DFT results

We ran r2SCAN+rVV10 on the reaction BH3(g) → BH2* + H* (dissociative adsorption) at the two atoms of one dimer (bare Si and bare Si) on otherwise chlorine-covered silicon (001)-(2×1) surface (2.36 nm² surface cell) (remark: this method missed its lab check on barriers; a higher saddle may lie on the way; the saddle covers only a later part of the step) and found that its activation barrier relative to the start of the reaction pathway is 0.04 eV, its E_TS − E(separated reactants) is -2.27 eV and its ΔE‡_rev is 0.06 eV.
When the reaction C2H3O2* + H2 → AcOH + H* at a full inhibitor layer of acetic acid (bound by AcOH + OH* → C2H3O2* + H2O; 0.7 per nm²) on methylated amorphous SiO2 (a model of SiOCH), with 2.8 Si-CH3 and 1.4 OH per nm² (1.45 nm² cell) is calculated with HSE06-D3(BJ)//r2SCAN+rVV10 (remark: r2SCAN+rVV10 missed its lab check on layers' densities and losses; one patch of a glass that a learned potential made; the slab may have a lower form), the activation energy from the adsorbed state is 1.46 eV, the energy of the transition state with respect to the separated reactants is 1.37 eV, the ΔE_rxn (separated reactants → adsorbed products) is 0.48 eV, the E(separated products) − E(separated reactants) is 0.93 eV and the gaseous product desorption energy is 0.45 eV.